Formula & Symmetry & Case & Theory & Remark & Result \\
\hline
Si vacancy on the Pd/Si-terminated (0001) surface of Fe2P-type Pd2Si & - & without reconstruction, thermodynamically most stable termination & DFT-r2SCAN & not checked against measurements; the crystal distorts easily, so it may depend on the cell & magnitude of the saddle's imaginary frequency 2.6 THz \\
amorphous SiO2 with 4.1×10¹⁴ OH/cm² & - & trimethylaluminium adsorbed, slab cell with a surface area of 1.45 nm² & optB88-vdW//r²SCAN+rVV10 & not checked against measurements; one patch of a glass that a learned potential made; the slab has a lower form & molecular adsorption energy (negative if bound) -1.08 eV \\
monoclinic As2Se3 & P21/c & H at the Se position (HSe), site 4e (2 × As, mean bond length 2.41 Å) & DFT-HSE06 & this method missed its lab check & highest stable charge 1 e; lowest stable charge -1 e \\
H-terminated Si(100)-(2×1), one H per surface dimer atom & - & reaction Si-H* + SiHCl3 → Si-Cl* + SiH2Cl2, slab cell with a surface area of 1.18 nm² & ωB97M-V//r²SCAN+rVV10 & not checked against measurements & reaction energy (from the separated reactants to the adsorbed products) -0.31 eV; reaction energy (from the separated reactants to the separated products) 0.00 eV; desorption energy of the gaseous product 0.32 eV \\
a-Si3N4 with 4.3 NH2/nm² and 4.3 NH/nm² & - & surface Si atom (bonded to 4 N; 3.5 Å below the adsorbate-free surface's top heavy atom) beside reacted HfBr4 (split into Br3Hf (on N) and Br (on Si)), adsorption density 0.86 nm⁻² & PBEsol ΔSCF on r²SCAN+rVV10 geometries & its lab check passed, but had no case like this; one small patch, and a learned potential made the glass; the surface is metastable, as it has a lower form; other products may be lower & core-level Si 2p3/2 binding energy (from the vacuum level of the adsorbate-free surface, calibrated to one measured line) 105.17 eV; core-level Si 2p3/2 binding-energy shift (relative to the substrate's own line) 0.07 eV \\
cyclo[CH(SiI3)CHCHCHCH]_ads → cyclo[CH(SiI2)CHCHCHCH]_ads + I_ads at the Co/Si-terminated CoSi(100) surface & - & - & harmonic transition-state theory on rev-vdW-DF2 & this method missed its lab check on barriers; the barrier may be too low, as DFT didn't follow the whole path & log10 of the forward rate constant in s⁻¹ (200 °C) 10.7; log10 of the forward rate constant in s⁻¹ (300 °C) 11.1; log10 of the forward rate constant in s⁻¹ (400 °C) 11.3; log10 of the reaction probability per collision from the gas (300 °C) 0.0 \\
(110) face of tungsten with a half monolayer of atomic oxygen adsorbed in threefold hollow positions (2×1 periodicity) & - & reaction BuSH → SBu* + H* (by S-H scission, with the H going to the surface's O; BuSH = butanethiol), cell footprint 1.13 nm², gas pressure set to 10 Pa & transition-state theory on rev-vdW-DF2//r²SCAN+rVV10 & this method missed its lab check on sticking probabilities; the product can fall back, so it assumes a further step that takes 1 s; with estimated vibrations & log10 of the net rate per site in s⁻¹, ignoring competing reactions (150 °C) 1.9; log10 of the net rate per site in s⁻¹, ignoring competing reactions (250 °C) -0.9; log10 of the net rate per site in s⁻¹, ignoring competing reactions (350 °C) -2.9; log10 of the net rate per site in s⁻¹, ignoring competing reactions (450 °C) -4.4 \\
WCl6 adsorbed on bare α-Al2O3(0001) & - & coverage 0.73 per nm², reacted: split into WOCl5 (with O from the surface, on Al) and Cl (on Al), 1 W-Cl bond opened & HSE06-D3//r²SCAN+rVV10 & not checked against measurements; other products may be lower & reactive adsorption energy from the gas (negative if exothermic) -3.54 eV \\
intermediate in the aqueous cleavage of the Al-O bond of Al(OH)2(H2O)-OSi(OH)3 (a cluster model of a silicate of Al) by Cl⁻ & - & 3 further explicit waters, etchant at 1 mol/L, a path on which the metal first binds the new group; at this point: with the bond whole and a new group other than water on the metal & ωB97M-V/SMD//B3LYP-D4 & - & Al-O Wiberg bond order (bond to the leaving group) 0.30; intrinsic atomic orbital charge on the central Al 1.35 e; intrinsic atomic orbital charge on the leaving O -0.87 e; Al-Cl Wiberg bond order (new bond) 0.55 \\
clean GaN(10-10) & - & etch step CHF3(g) → CF2 (near the surface, with no covalent bond to it) + F (on 1 Ga) + H (on 1 N) (CHF3 breaking its C-F bond), 0.99 nm² slab model & rev-vdW-DF2//r²SCAN+rVV10 & not checked against measurements & adsorption energy before reaction (negative if bound) -0.43 eV; reaction energy (from the separated reactants to the product) -0.06 eV \\
CH2CHCHCH2O* dissociation to CH2CHCHCHO* + H* at the (211) surface of iridium & - & - & non-spin-polarized r²SCAN+rVV10//rev-vdW-DF2 in VASP & the same calculation in rev-vdW-DF2 missed its lab check; these minima needn't be the lowest & forward barrier from the local minimum just before the transition state 0.551 eV; reverse barrier from the local minimum just after the transition state 0.663 eV \\
gaseous V(OMe)4⁺ & - & singlet, cation of: tetramethoxovanadium & ωB97X-D3(BJ) & - & Hirshfeld charge on the V atom 0.73 e; Hirshfeld charge on each methoxo ligand 0.07 e \\
gaseous MoI⁺ & - & quintet, cation of: molybdenum monoiodide & ωB97X-D3(BJ) & - & Hirshfeld charge on the Mo atom 0.84 e; Hirshfeld charge on the I atom 0.16 e; Hirshfeld spin population on the Mo atom 4.09; Hirshfeld spin population on the I atom -0.09 \\
CH2CHCHO_ads on nickel (111) & - & - & r²SCAN+rVV10//rev-vdW-DF2 & the same calculation in rev-vdW-DF2 missed its lab check on binding energies & harmonic free energy of adsorption at 10 Pa (200 °C) -0.86 eV; harmonic free energy of adsorption at 10 Pa (300 °C) -0.58 eV; harmonic free energy of adsorption at 10 Pa (400 °C) -0.30 eV \\
amorphous indium gallium zinc oxide with an atomic ratio of In:Ga:Zn = 2:3:1 & - & Ga atom (bonded to 4 O; 3.93 Å from the defect) at an O vacancy (charge +2; the missing O was bonded to 1 In, 2 Ga and 1 Zn; nearest metals Ga at 1.9 Å, Ga at 2.2 Å, Zn at 2.3 Å, In at 2.7 Å and Ga at 3.0 Å) & LAK on r²SCAN geometries & such values missed their lab check; a learned potential made the glass & quadrupole coupling C_Q of ⁷¹Ga 13.7 MHz \\
aqueous half-reaction [RuF5(H2O)]⁻ + e⁻ ⇌ [RuF5(H2O)]²⁻ & - & - & PBE0-D3(BJ)/SMD//B3LYP-D4 with 12 explicit outer waters & the method's mean absolute error on like measurements is 0.19 V & standard reduction potential vs SHE 0.48 V \\